Simulation summary

Ir5RhAl6(010) surface (Cmmm), slab thickness = 12.7 Å by SevenNet-0 (machine-learned potential) → surface energy per unit area 1.73 J/m²
Sc3AlO6 (C2/m), Zr replacing Sc (5-fold site), 1-in-12 replacement by optPBE-vdW (remark: doubtful: it includes the strain energy of another functional's geometry) → ΔE_sub 1.80 eV
Ga3AlP2As2 (Fmm2), Si replacing P, 1-in-8 replacement by r2SCAN meta-GGA → computed largest Eg near the Fermi energy 1.296 eV, computed electronic gap between occupied and empty levels 0.000 eV
Ti2NbAl5(100) surface (I4/mmm), slab thickness = 7.8 Å by HSE06 hybrid DFT (remark: doubtful: it includes the strain energy of another functional's geometry) → surface energy per unit area 1.82 J/m²